r2SCAN gives the 197Au Mössbauer spectrum of Ca4RhAu [P4/mmm] an Au Mössbauer ΔE$_Q$ of -0.21 mm/s, an electric field gradient V$_{zz}$ at Au of -1.96 ×10²¹ V/m² and a gold electric field gradient (EFG) asymmetry parameter of 0.00.